First-principles data

Hf8C5 [R-3m]
functional: MACE-MPA-0 (machine-learned potential)
elastic constant C44: 78.09 GPa

Ga2AlAs2Sb [P3m1]
functional: PET-MAD-S 1.6 (machine-learned potential)
elastic constant C44: 33.45 GPa
Poisson's ratio (Hill average): 0.247
Vickers hardness (empirical estimate): 5.555 GPa
longitudinal speed of sound in a polycrystal: 4.737 km/s
transverse speed of sound in a polycrystal: 2.744 km/s
elastic Debye temperature: 310.9 K

ordered GeTe0.25Se0.75 [R3m]
functional: optB88-vdW
elastic constant C44: 27.27 GPa
highest zone-centre vibration of the computed cell: 154.9 cm⁻¹
energy of mixing from GeTe and GeSe in the R3m structure: 17.60 meV/atom
Poisson's ratio (Hill average): 0.253
longitudinal speed of sound in a polycrystal: 3.568 km/s
transverse speed of sound in a polycrystal: 2.052 km/s

Ti2CO [R-3m]
functional: MACE-MPA-0 (machine-learned potential)
elastic constant C44: 100.7 GPa
Poisson's ratio (Hill average): 0.266
longitudinal speed of sound in a polycrystal: 8.533 km/s
transverse speed of sound in a polycrystal: 4.815 km/s
elastic Debye temperature: 737.3 K

ordered Sn0.3Ge0.3Si0.4 [R3m]
functional: GFN1-xTB (tight binding)
elastic constant C44: 24.19 GPa
Poisson's ratio (Hill average): 0.328
Vickers hardness (empirical estimate): 3.856 GPa

InGaAlP3 [P3m1]
functional: MACE-MPA-0 (machine-learned potential)
elastic constant C44: 32.21 GPa

ordered Na0.5Li0.5TaO3 [R3]
functional: SevenNet-0 (machine-learned potential)
elastic constant C44: 60.59 GPa
highest zone-centre vibration of the computed cell: 906.6 cm⁻¹
Poisson's ratio (Hill average): 0.241
longitudinal speed of sound in a polycrystal: 5.229 km/s
transverse speed of sound in a polycrystal: 3.055 km/s
elastic Debye temperature: 444.4 K

ordered Hf0.8Ti0.2C [R-3m]
functional: SevenNet-l3i5 (machine-learned potential)
elastic constant C44: 187.1 GPa
Poisson's ratio (Hill average): 0.209

ordered MoSSe0.25Te0.75 [P3m1]
functional: PET-OMat-S+D3(BJ) (machine-learned potential)
elastic constant C44: 17.60 GPa
Poisson's ratio (Hill average): 0.245

Nb2SiC [P4/mmm]
functional: PET-OMAD-S (machine-learned potential)
elastic constant C44: 52.70 GPa
Poisson's ratio (Hill average): 0.310
longitudinal speed of sound in a polycrystal: 6.943 km/s
transverse speed of sound in a polycrystal: 3.644 km/s
elastic Debye temperature: 505.4 K

MoO3 [P4/nmm]
functional: SevenNet-0 (machine-learned potential)
elastic constant C44: 32.54 GPa
Poisson's ratio (Hill average): 0.231
longitudinal speed of sound in a polycrystal: 6.271 km/s
transverse speed of sound in a polycrystal: 3.707 km/s
elastic Debye temperature: 497.6 K
measured: MoO3 (Pnma): Debye temperature = 340 K (calorimetric, specific heat)

Bh CoPt
functional: MEAM (force field)
elastic constant C44: 55.05 GPa
Poisson's ratio (Hill average): 0.363
longitudinal speed of sound in a polycrystal: 4.699 km/s
transverse speed of sound in a polycrystal: 2.178 km/s
elastic Debye temperature: 305.7 K

ordered Sc0.5In0.5N [P3m1]
functional: PET-OMAD-S (machine-learned potential)
elastic constant C44: 43.89 GPa

ordered In0.5Ga0.5S0.5Se0.5 [R3m]
functional: PET-OMat-S+D3(BJ) (machine-learned potential)
elastic constant C44: 5.18 GPa
Poisson's ratio (Hill average): 0.305

IrPd2NiGe2 [P4/nmm]
functional: PET-OMat-S (machine-learned potential)
elastic constant C44: 18.39 GPa

GeSb2Se4 [R3m]
functional: rev-vdW-DF2
elastic constant C44: 28.44 GPa
Poisson's ratio (Hill average): 0.239

GaAlAsSb [P3m1]
functional: PET-OMat-S (machine-learned potential)
elastic constant C44: 26.34 GPa
Poisson's ratio (Hill average): 0.253
Vickers hardness (empirical estimate): 4.813 GPa
longitudinal speed of sound in a polycrystal: 4.600 km/s
transverse speed of sound in a polycrystal: 2.643 km/s
elastic Debye temperature: 292.4 K

PdNiBi2 [P-3m1]
functional: MACE-MPA-0 (machine-learned potential)
elastic constant C44: 42.16 GPa

ordered Sn0.5Si1.5GeC [R3m]
functional: PET-OMat-S (machine-learned potential)
elastic constant C44: 29.43 GPa
Poisson's ratio (Hill average): 0.300
Vickers hardness (empirical estimate): 6.457 GPa

Mn2Co3Ni3 [P-4m2]
functional: PET-OMat-S (machine-learned potential)
elastic constant C44: 132.8 GPa

lead metaantimonate (PbSb2O6) [P-31m]
functional: DFT (r2SCAN)
elastic constant C44: 41.21 GPa
Poisson's ratio (Hill average): 0.304
longitudinal speed of sound in a polycrystal: 5.011 km/s
transverse speed of sound in a polycrystal: 2.659 km/s
elastic Debye temperature: 361.1 K

chalcopyrite zinc silicon diarsenide
functional: DFT-PBE
elastic constant C44: 55.01 GPa
Poisson's ratio (Hill average): 0.240
longitudinal speed of sound in a polycrystal: 5.221 km/s
transverse speed of sound in a polycrystal: 3.052 km/s
elastic Debye temperature: 358.3 K
measured: Debye temperature = 336 K (chalcopyrite)

ordered BiSb0.25As0.75 [R3m]
functional: PET-OMAD-S (machine-learned potential)
elastic constant C44: 25.32 GPa
highest zone-centre vibration of the computed cell: 146.7 cm⁻¹
energy of mixing from BiSb and BiAs in the R3m structure: 17.77 meV/atom

NbWSe2Te2 [P-6m2]
functional: rev-vdW-DF2
elastic constant C44: 16.69 GPa
Poisson's ratio (Hill average): 0.223